Simulation summary

CrSi2 (space group I4/mmm)
functional: PBEsol
density: 5.16 g/cm³
energy above competing phases: -158 meV/atom
states at Fermi level: 0.10 per eV per atom
experiment: CrSi2 (hexagonal, P6222): density = 5 g/cm³ (theoretical density)

monoclinic YCF7 (space group P21)
functional: r²SCAN+rVV10
density: 3.44 g/cm³
energy above competing phases: 35 meV/atom
cohesive energy: 5.14 eV/atom

monoclinic CuBSeS (space group Cc)
functional: r2SCAN
density: 4.99 g/cm³
energy above competing phases: 35 meV/atom
cohesive energy: 4.20 eV/atom

Cs2KFeF6 (space group Fm-3m)
functional: r²SCAN+U
density: 4.26 g/cm³
energy above competing phases: -45 meV/atom

triclinic LaGeP2 (space group P1)
functional: r²SCAN+rVV10
density: 5.09 g/cm³
energy above competing phases: 63 meV/atom
cohesive energy: 4.75 eV/atom

rhombohedral MgBeW2N4 (space group R3m)
functional: r2SCAN
density: 10.16 g/cm³
energy above competing phases: 44 meV/atom
cohesive energy: 6.03 eV/atom

rhombohedral NiMnO3 (space group R3c)
functional: r2SCAN
density: 5.81 g/cm³
energy above competing phases: 67 meV/atom
cohesive energy: 4.96 eV/atom

AlTiTaO6 (space group P321)
functional: r2SCAN
density: 6.44 g/cm³
energy above competing phases: 1 meV/atom
cohesive energy: 6.93 eV/atom

trigonal Ba2N (space group P-3m1)
functional: r2SCAN
density: 4.50 g/cm³
cohesive energy: 3.54 eV/atom
states at Fermi level: 0.575 per eV per atom

monoclinic GaHfN2 (space group P2/m)
functional: r2SCAN
density: 9.47 g/cm³
energy above competing phases: 66 meV/atom
cohesive energy: 5.94 eV/atom
states at Fermi level: 0.13 per eV per atom

SrCoO2 (space group I-42d)
functional: r²SCAN+U
density: 5.26 g/cm³
energy above competing phases: 89 meV/atom

triclinic Mg3PtO5 (space group P-1), non-spin-polarized
functional: r2SCAN
density: 6.02 g/cm³
cohesive energy: 4.98 eV/atom

Ti4CoIr (space group P4/nbm)
functional: r2SCAN
density: 7.74 g/cm³
energy above competing phases: 117 meV/atom
cohesive energy: 5.53 eV/atom
states at Fermi level: 0.94 per eV per atom

orthorhombic NbNiGe (space group Pnma)
functional: r2SCAN
density: 8.78 g/cm³
energy above competing phases: -99 meV/atom
cohesive energy: 5.50 eV/atom
states at Fermi level: 0.54 per eV per atom

LaTe3 (space group Cmcm), no spin
functional: r²SCAN+rVV10
density: 6.70 g/cm³
cohesive energy: 4.19 eV/atom
states at Fermi level: 0.196 per eV per atom
experiment: LaTe3 (orthorhombic (pseudotetragonal), Cmcm): density = 6.88 g/cm³

KBa4B3N6 (space group Im-3m)
functional: r2SCAN
density: 4.49 g/cm³
energy above competing phases: -20 meV/atom
cohesive energy: 5.17 eV/atom

tetragonal Mg3InN3 (space group P41)
functional: r2SCAN
density: 4.21 g/cm³
energy above competing phases: 21 meV/atom
cohesive energy: 3.79 eV/atom

rhombohedral Sc2O3 (space group R-3c)
functional: r²SCAN+rVV10
density: 3.95 g/cm³
cohesive energy: 7.27 eV/atom
experiment: Sc2O3 (Ia-3): cohesive energy = 7.07 eV per atom (heats of formation); Sc2O3 (cubic, Ia-3): density = 3.864 g/cm³ (298 K)

tetragonal Ta5Re2Os8Al5 (space group I4/mmm)
functional: r2SCAN
density: 16.33 g/cm³
energy above competing phases: 36 meV/atom
cohesive energy: 7.47 eV/atom
states at Fermi level: 0.29 per eV per atom

tetragonal LaAu3Zn5 (space group P4/mmm)
functional: r2SCAN
density: 10.72 g/cm³
energy above competing phases: 40 meV/atom
cohesive energy: 2.82 eV/atom
states at Fermi level: 0.33 per eV per atom

triclinic AuF3 (space group P-1), non-spin-polarized
functional: r²SCAN+rVV10
density: 7.72 g/cm³
cohesive energy: 2.78 eV/atom
experiment: AuF3 (hexagonal, P6122): density = 6.75 g/cm³ (298 K)

orthorhombic PbGe2O6 (space group P21212)
functional: r2SCAN
density: 7.78 g/cm³
energy above competing phases: 31 meV/atom
cohesive energy: 4.58 eV/atom

orthorhombic LaScHfO5 (space group Fddd)
functional: r2SCAN
density: 6.78 g/cm³
energy above competing phases: 50 meV/atom
cohesive energy: 7.37 eV/atom

monoclinic PtIr2O6 (space group P21/c)
functional: r2SCAN
density: 11.66 g/cm³
energy above competing phases: 15 meV/atom
cohesive energy: 4.93 eV/atom
states at Fermi level: 0.36 per eV per atom